Computed values

Q: What does CCSD(T)//PBE0-D3(BJ) give for the gas-phase reaction InCl2(NH2) → InCl(NH2) + Cl (remark: not checked against measurements)?
A: The DH_298 (bond dissociation enthalpy) is 370.9 kJ mol⁻¹.